First-principles data

A surface Si atom (bonded to H, Si and 2 Ge; 0.5 Å below the adsorbate-free surface's top heavy atom) beside reacted AsH3 (split into AsH2 (on Si) and H (on Si)) on clean Si0.5Ge0.5(100)-p(2×2) with buckled dimers (coverage 0.82 per nm²) was studied in r2SCAN+rVV10 (remark: one random arrangement of the alloy; other products may be lower), where its Si-H bond distance equals 1.49 Å, its bond length d(Si-Si) equals 2.35 Å, its shortest Si–Ge bond length equals 2.40 Å and its maximum bond distance r_max(Si–Ge) equals 2.44 Å.
Within r2SCAN+rVV10, a Si atom (bonded to H and 3 N, and to N of the surface) of intact adsorbed SiH(NMe2)3 on bare cubic TaN(100), distorted (coverage 0.65 per nm²) (remark: the thin slab distorts; the surface is metastable, as it has a lower form) is found to have a Si-H bond distance of 1.56 Å, a shortest Si–N bond length of 1.76 Å, a maximum bond distance r_max(Si–N) of 1.98 Å, a silicon–nitrogen bond distance to the surface of 1.79 Å and a vertical position with respect to the top non-H surface atom prior to adsorption of 1.9 Å.